DFT results

reaction 2 Ru(acac)2(CO)2(g) + 8 H2(g) + 3 SiH4(g) → Ru2Si3(s) + 10 C2H4(g) + 4 CO(g) + 8 H2O(g), acac: acetylacetonate by RPBE//rev-vdW-DF2 (remark: this method missed its lab check, putting depositions too far uphill) => electronic reaction energy -0.78 eV, reaction free energy with each gas at 1 bar (200 °C) -7.22 eV, reaction free energy with each gas at 1 bar (300 °C) -8.81 eV, reaction free energy with each gas at 1 bar (400 °C) -10.35 eV